[r2SCAN+rVV10, averaged at 300 K] Cl6Cs2GeMn [Amm2]: avg. mh* = 0.33 m_e
[a calculation of effective masses (r2SCAN on HSE06's structure, without spin-orbit coupling)] Ca6N2SeSi [P4/mmm]: avg. mh* = 0.42 m_e, electron DOS mass = 0.43 m_e, electron effective mass in the lightest direction = 0.31 m_e, heaviest principal electron mass = 0.76 m_e, energy of the next band above the CBM at the same k-point, relative to the CBM = 0.05 eV, m*_DOS,h = 0.85 m_e
[r2SCAN, averaged at 300 K] K2PtCl6-type Cl6Tl2Zr: avg. mh* = 1.90 m_e
[r2SCAN, averaged at 300 K] BaO6RaSn2 [P-6m2]: avg. mh* = 4.27 m_e